{"compound": "ordered Ga0.75Al0.25Sb", "space_group": "P-43m", "method": "G₀W₀@r2SCAN", "onset energy of fast electron-initiated impact ionization (G0W0) [eV]": 4.67, "calculated G0W0 quasiparticle gap used in the ionisation rate calculation [eV]": 1.12, "hole energy at the onset of rapid impact ionization from G₀W₀ [eV]": 4.2, "G0W0 electron lifetime at 15 eV above the CBM [fs]": 0.47}